Calculated properties

Crystal & Space group & Method & Formation energy [eV/atom] & expt. \\
\hline
Bi2(SeO3)2(SeO4) & C2/c & r²SCAN+rVV10 & -1.1 & - \\
MnCuZnGa & Pmmm & r2SCAN meta-GGA & -0.1 & - \\
Mg2Pd5Sb & Pbam & r2SCAN meta-GGA & -0.6 & - \\
AuZnGa & F-43m & r2SCAN meta-GGA & -0.2 & - \\
CaMnGe & P4/nmm & r2SCAN meta-GGA & -0.6 & - \\
Magnéli phase V5O9 & P-1 & r2SCAN meta-GGA & -2.7 & formation enthalpy = -3380.4 kJ/mol (298 K) \\
NaZn2GaTe4 & I-42m & HSE06 hybrid DFT & -0.6 & - \\
Ca2LaRuO6 & P21 & r2SCAN meta-GGA & -2.7 & - \\
Mg2GaSbO6 & R3 & HSEsol & -2.3 & - \\
Ba2PdGa & R3m & rev-vdW-DF2 & -0.5 & - \\
Co5Al4Ge & P4/mmm & DFT (PBEsol) & -0.5 & - \\
Lu3P2Se & P-3m1 & r2SCAN meta-GGA & -1.9 & - \\